First-principles data

amorphous In-Ga-Zn oxide (In:Ga:Zn = 1:4:1), Ga atom (bonded to 5 O; 3.53 Å from the defect) at an O vacancy holding one H (charge -1; as H on metal; the missing O was bonded to 3 Ga and 1 Zn; nearest metals Ga at 1.5 Å, Ga at 1.8 Å, Zn at 2.2 Å, Ga at 2.4 Å and Zn at 3.4 Å)
functional: r2SCAN meta-GGA
remark: such values missed their lab check; a learned potential made the glass; it may ionize in a larger cell; metals trap two of the electrons, and in HSE06 such forms are almost never as stable as charge +1
quadrupole coupling C_Q of ⁷¹Ga: 12.7 MHz
field-gradient asymmetry η: 0.50

an O vacancy near the interface of amorphous Al2O3 on β-Ga2O3(-201), 1.1 Å into the β-Ga2O3 from interface 1, at a site bonded to 3 Ga
functional: HSE06 hybrid DFT
remark: one site in one model; not converged with the cell's size; this method missed its lab check
effective correlation energy U (charge +1): -0.78 eV

Al2O3(1-102) (α phase, clean surface), ordered monolayer of the thiol C12H26S (R-SH → RS* + H*, R = dodecyl, H* on a surface anion), packing density 2.74 molecules/nm², 2 per supercell
functional: BEEF-vdW on rev-vdW-DF2 geometries
remark: not checked against measurements
reaction energy per molecule (from the uncoated surface and the gas, negative if favourable): -1.79 eV

N_O substitutional defect near the SiO2/GaN interface, polar-face model, 1.3 Å into amorphous SiO2 from interface 1 (Ga face, (0001), of GaN), site bonded to 1 Ga + 1 Si
functional: HSE06 hybrid DFT
remark: one site in one model
net spin moment (charge state +2): 1 μB
length of the N atom's shortest bond, to N (charge state +2): 1.150 Å
intrinsic atomic orbital (IAO) charge of the N atom (charge state +2): -0.07 e
largest Hirshfeld spin of one atom, on N (charge state +2): 0.36 μB

reaction Rh(Cp)* → Rh(cyclo[CCHCHCHCH])* + H* on Al/Rh-terminated RhAl(110) precovered with 4.9 AlCl per nm², 1.01 nm² surface supercell
functional: optB88-vdW//rev-vdW-DF2
remark: the same calculation in rev-vdW-DF2 missed its lab check on clean surfaces' barriers
energy of the transition state less that on the clean surface, both relative to the gas: -1.21 eV

CaF2 [Fm-3m], O on F's site, net spin 1 μB at charge 0 and 0 μB at charge -1
functional: HSE06 hybrid DFT
remark: from an extrapolated curve; such values missed their lab check
relaxation energy (charge 0, from the geometry of charge -1): 1.95 eV
Huang Rhys factor (charge 0, from the geometry of charge -1): 50

CHCHCHCHCH* on Pt(111)
functional: rev-vdW-DF2
shortest bond from adsorbate C to surface Pt: 2.04 Å
longest C-C bond length within the adsorbate: 1.48 Å

β-Si3N4(0001) with surface group densities of 6.0 nm⁻² for OH and 6.0 nm⁻² for NH, etch step (*N)2(*NH)Si(OH) + HF(g) + H2O(g) → (*N)(*NH)SiF(OH) + *NH + H2O(g) (HF breaking the Si-N back bond (to *N), with H2O as the proton's relay), 1.50 nm² supercell
functional: HSE06-D3(BJ)//r2SCAN+rVV10 with a CCSD(T) cluster correction
remark: not checked against measurements; the surface is metastable, as it has a lower form
co-adsorption energy of both molecules before reaction (negative if bound): -1.05 eV
reaction energy (from the separated reactants to the separated products): 0.06 eV
reaction energy (from the separated reactants to the adsorbed products, before desorption): -0.42 eV